Calculated properties

A (010)-oriented surface of La2TiVN5 in Cmc21 (half a plane of N termination above N) was studied in r2SCAN, where its specific surface energy equals 1.18 J/m^2.
Interstitial O in HfO2 in Pca21 was studied in DD-RSH-CAM, where its E(+2/0) - E_VBM equals 1.65 eV, its E_CBM - E(+2/0) equals 5.53 eV, its E(0/-2) - E_VBM equals 3.07 eV and its E_CBM - E(0/-2) equals 4.12 eV.
A (110)-oriented surface of VAu4 in I4/m (Au termination above Au and V) was studied in r2SCAN, where its outward relaxation of surface Au atoms relative to the slab center equals -0.12 angstrom.
N substituting for O complexed with H at an interstitial site (N_O–H_i) in InGaZnO4 (indium gallium zinc oxide) in P2/m (ordered alloy) was studied in HSE06, where its metastable E(+4/+3) - E_VBM equals 0.59 eV, its metastable E_CBM - E(+4/+3) equals 2.39 eV, its metastable E(+3/+2) - E_VBM equals 0.91 eV, its metastable E_CBM - E(+3/+2) equals 2.08 eV, its metastable E(+2/+1) - E_VBM equals 0.40 eV and its metastable E_CBM - E(+2/+1) equals 2.58 eV.